ordered Ca2Ta0.5Nb0.5As3 (C2)
functional: revTPSS
density of states within about 0.4 eV of the Fermi level: 0.187 states/eV per atom

YAl3O6 (R3), [0001] axis strained uniaxially by +0.75%
functional: r2SCAN
lowest optical phonon at the zone centre (negative if imaginary): 166.2 cm⁻¹
mean electronic relative permittivity: 3.477
long-wavelength refractive index (mean over directions): 1.865
birefringence (extraordinary less ordinary index): -0.035

Co2PtPdSi2 (P4mm), [110] axis strained uniaxially by +2.25%
functional: HSE06
density of states within about 0.2 eV of the Fermi level: 0.355 states/eV per atom
energy relative to the unstrained cell: 5.069 meV/atom
uniaxial stress, positive in tension: 5.737 GPa

VW3 (P4/mmm)
functional: HSE06
remark: without LO-TO splitting
top optical phonon: 305 cm-1

LuAuOS (Cmme)
functional: r2SCAN
volume: 17.1 Å³/atom

Sc3OsRuAu (I4/mmm)
functional: HSE06
calculated band gap: 0.00 eV

Ti4GaSiN2 (P-6m2)
functional: r2SCAN
volume: 12.6 Å³/atom

potassium lanthanum sulfide (R-3m), +3% [1-100] uniaxial strain, lateral dimensions fixed
functional: r2SCAN
lowest optical phonon at the zone centre (negative if imaginary): 86.38 cm⁻¹
mean electronic relative permittivity: 4.300
long-wavelength refractive index (mean over directions): 2.074

TiPdB (P-3m1)
functional: PBEsol
volume: 11.9 Å³/atom

TaW2Ge6 (C222)
functional: r2SCAN+SOC
density of states within about 0.2 eV of the Fermi level: 0.324 states/eV per atom

BaBeSbH (P3m1)
functional: r2SCAN+D4
hole mass (harmonic mean over directions): 0.521 m_e

AgHgPSe4 (Pc)
functional: PBEsol+D3(BJ)
remark: doubtful: it includes the strain energy of another functional's geometry
energy of formation: -0.05 eV/atom